We ran harmonic transition-state theory on RPBE//rev-vdW-DF2 on the step with initial state CN* and final state C* + N* on Ir (211) and found that its log10 of the forward rate constant in s⁻¹ (200 °C) is 1.1, its log10 of the forward rate constant in s⁻¹ (300 °C) is 3.2, its log10 of the forward rate constant in s⁻¹ (400 °C) is 4.7 and its log10 of the backward rate constant in s⁻¹ (300 °C, per site at unit coverages) is 0.7. When an isolated pair of neutral Pd and Cd atoms (lowest electronic state found, spin-unrestricted) is calculated with scalar-relativistic r²SCAN, the net number of unpaired spins (1.6 Å apart) is 0.00, the net number of unpaired spins (1.8 Å apart) is 0.00, the net number of unpaired spins (2 Å apart) is 0.00, the net number of unpaired spins (2.2 Å apart) is 0.00 and the net number of unpaired spins (2.4 Å apart) is 0.00. We ran r²SCAN+rVV10 on rescaled rev-vdW-DF2 geometries on one O atom filling a single Pt vacancy 1.0 Å beneath the Si-terminated (011) facet of PtSi (axes b < a < c, O relaxes off the site) (remark: the same calculation in rev-vdW-DF2 missed its lab check on pure metals) and found that its substitution energy (O taken from gaseous H2O minus H2, Pt returned to solid Pt) is 0.42 eV and its segregation energy (from the like site 4.0 Å deep, negative if this site is favored) is -0.76 eV. We ran r²SCAN with semicore states on an In atom (bonded to 5 O at 2.06 to 2.19 Å) in In-Ga-O in the amorphous phase (In:Ga at. ratio 1:1) (defect-free, quenched sample 4) (remark: such values missed their lab check, which had only other elements; a learned potential made the glass) and found that its quadrupole coupling C_Q of ¹¹⁵In is 299 MHz. When H interstitial defect in the vicinity of the nitrided SiO₂/4H-SiC{0001} polar-face interface (4.9 Å into the 4H-SiC from interface 1, the Si face, (0001), of 4H-SiC against nitrided SiO2, bonded to 1 C + 1 Si at charge +1, bonded to 2 Si at charge -1) is calculated with r2SCAN meta-GGA (remark: one site in one model; its depth differs with its charge; the same calculation in HSE06 missed its lab check), the effective correlation energy U (charge 0) is -1.35 eV. We ran HSE06 on r²SCAN geometries on an O vacancy (charge +1; the missing O was bonded to 2 Ga and 1 Zn; nearest metals Ga at 1.6 Å, Zn at 1.7 Å, Ga at 2.1 Å, Zn at 3.6 Å and Zn at 3.6 Å) in a-InGaZnO₄ model prepared by cooling at 3 K/ps (remark: not checked against measurements; a learned potential made the glass; this form is never the stable one in HSE06) and found that its standard deviation of the whole ESR pattern from In, Ga and H hyperfine splittings is 60.1 mT, its standard deviation of the whole ESR pattern from In, Ga and H hyperfine splittings (without the nucleus that adds most) is 6.2 mT and its participation ratio of the spin (as a share of a cell of about 170 atoms) is 0.039. When the reaction Hf(CO)* + 4 F* → Hf vacancy + HfF4(CO)(g) at a top Hf atom (originally bonded to 6 F) on HfF₄ in amorphous form (1.39 nm² cell) is calculated with rev-vdW-DF2//r²SCAN+rVV10 (remark: not checked against measurements; one site of one small amorphous model), the desorption energy of the etch product is 2.37 eV. When asymmetric CSL boundary of fcc Cu with an O interstitial, Σ75, 52.2°, (3 -4 0)/(2 -11 10) (site ranked 31 of 96 from the most stable by a learned potential, 1.04 solute atoms per nm²) is calculated with r2SCAN meta-GGA, the shortest O-Cu distance is 1.99 Å, the Bader charge of the O solute is -1.11 e and the Voronoi volume of the O solute is 8.8 Å³. When ZnO (space group No. 186) (wurtzite structure, in tension along [2-1-10], other stresses relaxed) is calculated with DFT (PBEsol), the true tensile stress (at 1% tensile strain) is 1.11 GPa, the true tensile stress (at 2.5% tensile strain) is 2.85 GPa, the true tensile stress (at 5% tensile strain) is 5.62 GPa, the true tensile stress (at 7.5% tensile strain) is 8.33 GPa, the true tensile stress (at 10% tensile strain) is 11.0 GPa and the true tensile stress (at 12.5% tensile strain) is 13.3 GPa. When the oxidative addition Ru(CO)₃(g) + CH₄(g) → RuH(CH₃)(CO)₃(g) is calculated with transition-state theory with Eckart tunneling on r²SCAN-D4//ωB97X-D3(BJ) (remark: the same calculation in ωB97M-V missed its lab check on rates; part of the path wasn't followed, so the barrier may be higher; overstated, as the saddle lies below the reactants; may be far slower at low pressure), the log10 of the rate constant in cm³ molecule⁻¹ s⁻¹ (100 °C, high-pressure limit) is -12.5, the log10 of the rate constant in cm³ molecule⁻¹ s⁻¹ (200 °C, high-pressure limit) is -12.6, the log10 of the rate constant in cm³ molecule⁻¹ s⁻¹ (300 °C, high-pressure limit) is -12.7 and the log10 of the rate constant in cm³ molecule⁻¹ s⁻¹ (400 °C, high-pressure limit) is -12.7. We ran r²SCAN ΔSCF on r²SCAN+rVV10 geometries on a surface Ru atom (bonded to 9 Ru, and to Cl of the adsorbate; 1.2 Å below the adsorbate-free surface's top heavy atom; one of 3 alike) beside intact adsorbed TiCl4 on (2×2)-O_hcp/Ru(0001) at θ_O = 0.25 (coverage 0.99 per nm²) (remark: its lab check passed, but had no case like this; partly dissociated, with a bond stretched by over 18%; at best metastable, as a reacted form is lower; a bond of the surface opens) and found that its core-level Ru 3d5/2 binding energy (from the Fermi level, calibrated to one measured line) is 279.73 eV, its core-level Ru 3d5/2 binding-energy shift (relative to the substrate's own line) is -0.27 eV, its initial-state part of the Ru 3d5/2 shift (relative to the substrate's own line) is -0.23 eV and its final-state (screening) part of the Ru 3d5/2 shift (relative to the substrate's own line) is -0.04 eV. When the gas-phase reaction Zr(OMe)3(OEt) → Zr(OH)(OMe)3 + C2H4 is calculated with PBE0-D3(BJ) (remark: not checked against measurements), the activation enthalpy at 298 K (one step) is 272.1 kJ/mol and the activation entropy at 298 K and 1 bar (one step) is 12 J/(mol K). When gaseous CoBr(CO)3 (name: bromotricarbonylcobalt) is calculated with B2GP-PLYP-D3(BJ)//ωB97X-D3(BJ) (remark: not checked against measurements; spin-contaminated), the anion vertical detachment energy is 2.12 eV. We ran r²SCAN+rVV10//rev-vdW-DF2 on the decomposition of adsorbed Al(acac)(CH3)2 to adsorbed Al(CH3)2 and an adsorbed acetylacetonate ligand on the Al/Ir-terminated (110) surface of IrAl (acac: acetylacetonate) (remark: the same calculation in rev-vdW-DF2 missed its lab check; the saddle has no imaginary mode on a rigid slab; the barrier may be far too high, as the path may not begin at the reactant's lowest pose; DFT didn't follow the whole path) and found that its energy of the transition state relative to the gas-phase reactant is -0.98 eV. When CH2C adsorbed on Si-terminated MnP-type RhSi(011) (axes b < a < c) is calculated with rev-vdW-DF2, the shortest bond from adsorbate C to surface Si is 1.80 Å, the shortest bond from adsorbate C to surface Rh is 2.08 Å, the C-C bond length within the adsorbate is 1.49 Å and the C-H bond length within the adsorbate is 1.10 Å. We ran DFT (PBEsol) on interstitial C in rock-salt TiN (space group Fm-3m) (in the lowest form on its migration path) (remark: not checked against measurements) and found that its lowest principal value of the elastic dipole (positive if it expands the crystal) is 13.1 eV, its middle principal value of the elastic dipole (positive if it expands the crystal) is 23.9 eV and its highest principal value of the elastic dipole (positive if it expands the crystal) is 23.9 eV. We ran r²SCAN ΔSCF on r²SCAN+rVV10 geometries on a C atom (bonded to 2 H, C and S) of intact adsorbed HexSH on bare Mo(110) (coverage 0.89 per nm²) (remark: its lab check passed, but had no case like this; at best metastable, as a reacted form is lower) and found that its core-level C 1s binding energy (from the Fermi level, calibrated to one measured line) is 285.18 eV. We ran TASK on interstitial H near the a-Al₂O₃/a-InGaZnO₄ interface (2.1 Å into the amorphous InGaZnO4 from interface 1, bonded to 1 O at charge +1, bonded to 1 Zn at charge -1) (remark: one site in one model; shallow levels aren't counted) and found that its stable charge across the gap of amorphous InGaZnO4 is 1 e. When the (Fᵢ–Zn_Si) defect complex in Si-I (charge +1, spin 1, about Cs symmetry, nucleus: Zn with 1 F at 2.09 Å and 3 Si at 2.42 to 2.44 Å, part of the defect, 2.44 Å from the atom with the most spin) is calculated with HSE06 hybrid DFT (remark: the ground state is unsure; not fully relaxed; sensitive to the k-mesh; the isotropic part lacks core polarization), the isotropic ⁶⁷Zn hyperfine coupling a is -39.2 MHz and the axial ⁶⁷Zn hyperfine coupling b (A∥ = a + 2b) is -6.30 MHz. When a stack of pseudomorphic Ge on Si(001) (interface 2) is calculated with TASK (remark: not checked against measurements), the conduction band offset (CBM of Si less that of Ge) is -0.49 eV. When the reaction N-H* + HfCp(OMe)3 → N-Hf(C5H5)(OMe)2* + MeOH (HfCp(OMe)3 = (cyclopentadienyl)trimethoxohafnium) at a full inhibitor layer of acetic acid (bound by AcOH + NH2* → C2H3O2* + NH3; 4.3 per nm²), less one molecule per cell, on amorphous Si₃N₄ film surface with NH₂ and NH site densities of 4.3 and 4.3 nm⁻², respectively (1.16 nm² cell, gas at 10 Pa) is calculated with transition-state theory on ωB97M-V//r²SCAN+rVV10 (remark: not checked against measurements; its edge-sharing tetrahedra may be unusually reactive; one patch of a glass that a learned potential made; the slab has a lower form; with estimated vibrations), the Arrhenius activation energy of the reaction from the adsorbed state (250 °C) is 0.83 eV, the log10 of the rate constant of the reaction from the adsorbed state in s⁻¹ (250 °C) is -0.1, the log10 of the reverse rate constant in s⁻¹ (250 °C) is 10.1 and the log10 of the reaction probability per collision (250 °C) is -8.5. We ran HSE06 hybrid DFT on the V_Hf defect in HfSiO₄ (space group No. 141) (net spin 1 μB at charge -3 and 0 μB at charge -4) (remark: one charge is never the lowest (negative U)) and found that its mass-weighted displacement ΔQ between the charge states (-3/-4) is 2.62 amu^½ Å and its largest displacement of an atom between the charge states (-3/-4) is 0.17 Å. We ran r²SCAN-D4/SMD//B3LYP-D4 on the Ge-Te bond-breaking step in wet etching of GeTe (modeled by the GeH₂(OH)-TeGeH₃ cluster) by liquid water (3 further explicit waters, in pure water, direct path with no adduct) (remark: this method missed its lab check) and found that its Gibbs energy of the reactant complex relative to the separated reactants (25 °C) is 10.5 kJ/mol, its Gibbs energy of the transition state relative to the separated reactants (Ge-O forms, Ge-Te breaks and H transfer, 25 °C) is 55.9 kJ/mol and its Gibbs energy of the product complex relative to the separated reactants (25 °C) is 43.8 kJ/mol. When CHCHC on CH₃C-precovered Rh(111) (4.0 CH₃C/nm²) (1.01 nm² cell) is calculated with RPBE//rev-vdW-DF2 (remark: the same calculation in rev-vdW-DF2 missed its lab check on clean surfaces), the formation energy (against CH4(g) and H2(g)) is 4.62 eV and the change in adsorption energy from the clean surface (positive if weaker) is 0.39 eV.